Simulation summary

Task: estimate the DFT (PBEsol) result for D022 TiAl3 (I4/mmm) (+1.5% biaxial strain in the (001) plane, other dimensions held).
Answer: resistivity–mean free path product in the basal plane 14.26 10⁻¹⁶ Ω m², bulk resistivity × MFP, c direction 14.89 10⁻¹⁶ Ω m², strain energy 6.348 meV/atom and mean in-plane stress σ∥ (positive = tensile) 4.067 GPa

Task: estimate the DFT (r2SCAN) result for AlB2-type NbB2 (P6/mmm) (+0.5% uniaxial strain along [0001]).
Answer: resistivity–mean free path product in the basal plane 6.029 10⁻¹⁶ Ω m², bulk resistivity × MFP, c direction 5.959 10⁻¹⁶ Ω m², strain energy 0.209 meV/atom and uniaxial tensile stress (negative in compression) 1.660 GPa

Q: What does DFT (PBE) give for osmium (P63/mmc, no. 194)?
A: The resistivity–mean free path product in the basal plane is 6.489 10⁻¹⁶ Ω m² and the bulk resistivity × MFP, c direction is 4.384 10⁻¹⁶ Ω m².

Task: estimate the DFT (r2SCAN) result for Y2C (R-3m).
Answer: resistivity–mean free path product in the basal plane 16.73 10⁻¹⁶ Ω m² and bulk resistivity × MFP, c direction 51.16 10⁻¹⁶ Ω m²